At the PBEsol+DMFT level, TiO (space group P-62m) (+3% biaxial strain in the (0001) plane) shows a computed band gap E<sub>g</sub> of 0.0 eV.
According to r2SCAN+D3(BJ), rhombohedral Zn<sub>3</sub>CdGeO<sub>6</sub> (space group R3m) (remark: doubtful: the gap is so narrow that the bands may be inverted) has a hole effective mass (harmonic mean over directions) of 0.398 m₀.
According to LDA, YClBr2 (space group C2/m) (remark: doubtful) has an electron effective mass m* of 1.13 m₀.
At the PET-OMat-S (machine-learned potential) level, Ba2Mg2P2O (space group P63/mmc) (remark: without LO-TO splitting) shows a highest Γ-point phonon frequency of 512 cm⁻¹.
At the PET-OMAD-S (machine-learned potential) level, orthorhombic VInO<sub>4</sub> shows a G<sub>VRH</sub> of 41.51 GPa, a Young's modulus (Voigt–Reuss–Hill average) of 106.5 GPa, a ν<sub>H</sub> of 0.282, a longitudinal acoustic velocity (polycrystalline average) of 5.414 km s⁻¹, an aggregate shear-wave velocity V<sub>S</sub> of 2.982 km s⁻¹ and a Debye temperature derived from elastic moduli of 414.3 K.
At the r²SCAN level, TiPdGe (space group F-43m) (+1.5% biaxial strain in the (110) plane, other dimensions held) (remark: without LO-TO splitting) shows a highest Γ-point phonon frequency of 236 cm⁻¹.
At the r²SCAN level, orthorhombic Al<sub>4</sub>PtRh<sub>3</sub> (space group Pmmm) (at 1.5 GPa) shows a mean density of states in a window of roughly ±0.2 eV centred on E<sub>F</sub> of 0.257 states/eV per atom.
According to PBEsol+D3(BJ), tetragonal MgCaSr<sub>2</sub>O<sub>4</sub> (space group I-4m2) has a computed band gap E<sub>g</sub> of 3.6 eV.
At the LDA level, hexagonal Rh<sub>5</sub>Ta (space group P-62m) shows a mean density of states in a window of roughly ±0.2 eV centred on E<sub>F</sub> of 1.230 states/eV per atom.
At the G0W0+BSE level, cubic TaAlCa<sub>2</sub>O<sub>6</sub> (space group Fm-3m) shows a binding energy of the first direct exciton of 0.860 eV and a RI at 589 nm (incl. excitons) of 2.022.
At the PET-OMat-S (machine-learned potential) level, monoclinic AuGeAs<sub>2</sub> (space group C2/m) (-0.75% biaxial strain in the (010) plane) shows a lowest optical-branch frequency at the BZ center (negative for an imaginary mode) of 48.05 cm⁻¹.
At the OFR2 level, orthorhombic CoFeB<sub>2</sub> (space group Imm2) shows an atomic volume of 8 A^3/atom.
According to MACE-MPA-0 (machine-learned potential), BaLaAgS3 (space group Cmcm) (-3% uniaxial strain along [001]) (remark: without LO-TO splitting) has a highest Γ-point phonon frequency of 277 cm⁻¹.
According to PET-OMat-S (machine-learned potential), monoclinic In<sub>2</sub>Ca<sub>2</sub>SrAs<sub>4</sub> (space group C2/m) has a lowest optical-branch frequency at the BZ center (negative for an imaginary mode) of 57.52 cm⁻¹.
At the HISS+SOC level, rhombohedral Ga<sub>4</sub>P<sub>3</sub>N (space group R3m) shows a computed band gap E<sub>g</sub> of 0.5 eV.
At the HSE06 level, Cd3InGa2Sb3S3 (space group Cm) shows a formation energy per atom of -0.5 eV/atom.
At the TASK level, Sn2GeS5Se (space group P3m1) shows a computed smallest valence-to-conduction band gap at the same k-point of 1.347 eV.
At the GAM level, orthorhombic Ag<sub>2</sub>KCl<sub>3</sub> (space group Immm) shows a computed band gap E<sub>g</sub> of 1.9 eV.
At the PBEsol level, hexagonal RuIrGe (space group P-62m) shows an atomic volume of 14 A^3/atom.
According to HSEsol, tetragonal Co<sub>3</sub>GeAl<sub>2</sub> (space group P4/mmm) has a C<sub>13</sub> of 123.1 GPa, a C<sub>33</sub> of 288.0 GPa, a C<sub>44</sub> of 102.1 GPa, a maximum local spin moment of 0.898 Bohr magnetons, a ν<sub>H</sub> of 0.269 and a longitudinal acoustic velocity (polycrystalline average) of 6.464 km s⁻¹.
According to PBEsol, monoclinic InLuO<sub>3</sub> (space group P2<sub>1</sub>/m) (on the lattice of LuYO3) has a computed smallest valence-to-conduction band gap at the same k-point of 1.379 eV.
According to EV93, K2AuAgS2 (space group C2/m) (remark: doubtful) has a hole effective mass (harmonic mean over directions) of 0.498 m₀.
According to r²SCAN, tetragonal ZnMg<sub>2</sub>N<sub>2</sub> (space group I4/mmm) (at 4 GPa) has a computed smallest valence-to-conduction band gap at the same k-point of 0.719 eV.
At the r²SCAN level, tetragonal Ni<sub>2</sub>CaBaSi<sub>2</sub> (space group P4mm) shows a bulk elastic modulus of 29 GPa.
According to r2SCAN+D3(BJ), Zr2SSeTe2 (space group P3m1, #156) has a mean density of states in a window of roughly ±0.2 eV centred on E<sub>F</sub> of 0.126 states/eV per atom.
At the vdW-DF-C09 level, rhombohedral TaBaP<sub>2</sub> (space group R-3m) shows an atomic volume of 22 A^3/atom.
According to r2SCAN+rVV10, hexagonal Al<sub>9</sub>Pt<sub>2</sub>Sr (space group P6/mmm) (on the lattice of SrCo2Al9) has a mean density of states in a window of roughly ±0.4 eV centred on E<sub>F</sub> of 0.327 states/eV per atom.
According to HSE06, BeCdSe2 (space group Cm) (-1.5% biaxial strain in the (010) plane) has a computed band gap E<sub>g</sub> of 2.7 eV.
According to PET-OMAD-S (machine-learned potential), orthorhombic InAgSr (space group Imm2) has a formation energy per atom of -0.4 eV/atom.
According to r²SCAN, hexagonal Sn<sub>3</sub>Cu<sub>2</sub>Sc (space group P6/mmm) (on the lattice of ScCu2Al3) has a mean density of states in a window of roughly ±0.2 eV centred on E<sub>F</sub> of 0.423 states/eV per atom.
According to GW (G₀W₀@PBEsol), trigonal CdBe<sub>4</sub>MgTe<sub>6</sub> (space group P3) has a computed band gap E<sub>g</sub> of 2.9 eV.
According to RPA@r2SCAN, InBiTe2 (space group R-3m) has a formation energy per atom of -0.3 eV/atom.